First-principles data

With r2SCAN, we obtain for B6N4O3(011) surface (Fdd2, no. 43) (remark: may be polar) a surface energy σ of 1.5 J/m^2.